Computed values

Within r²SCAN, Ca5Au2Bi (space group I4/mcm, No. 140) is found to have a bulk resistivity times mean free path along the axis where the product is largest of 40.4 ×10⁻¹⁶ Ω m² and a degree of transport spin polarisation of 16 %. Within r²SCAN, Fe2Ni5Pd2 (space group C2/m, No. 12) is found to have a Fe magnetic moment of 3.21 μ_B and a Pd magnetic moment of 0.28 μ_B. Within r²SCAN, HfRh2P2 (space group P-3m1) is found to have a main component V_zz of the EFG tensor at Hf of 0.83 ×10²¹ V/m², an electric field gradient asymmetry η at the hafnium nucleus of 0.00, a size of the Hf NMR quadrupolar coupling C_Q of 67.6 MHz, a highest Hf NQR frequency of 14.5 MHz, a main component V_zz of the EFG tensor at Rh of 3.86 ×10²¹ V/m² and an electric field gradient asymmetry η at the rhodium nucleus of 0.00. Tl2HgGeTe4 (space group I-42m, No. 121) was studied in r2SCAN+rVV10 shifted to the HSE06 gap, where its calculated absorption threshold measured from the band-gap energy equals 0.47 eV, its direct absorption onset at α = 10 μm⁻¹ equals 1.55 eV, its 589 nm absorption coefficient due to k-conserving transitions equals 20 per μm and its ideal PCE at 0.5 μm absorber thickness (direct transitions only) equals 7.5 %. Within r²SCAN, CsCl-type ruthenium monosilicide is found to have a partial DOS of Ru 4d states at E_F per eV and Ru atom of 0.11 and a partial DOS of Si 3p states at E_F per eV and Si atom of 0.049. Within r²SCAN, alpha-thallium is found to have a density of states at the Fermi level with spin-orbit coupling of 0.39 per eV per atom. Ti4GeSi7 (space group P-1) was studied in r²SCAN, where its C45 equals 0.0 GPa, its C46 equals -0.1 GPa and its C56 equals -3.4 GPa. Na3Y3(BO3)4 (space group P6_3mc, No. 186) was studied in r2SCAN shifted to the HSE06 gap, where its long-wavelength index of refraction equals 1.61, its high-frequency dielectric constant equals 2.60, its real refractive index (589 nm) equals 1.63, its long-wavelength refractive-index anisotropy equals 0.015, its optical birefringence at 589 nm equals 0.016 and its Abbe coefficient equals 56.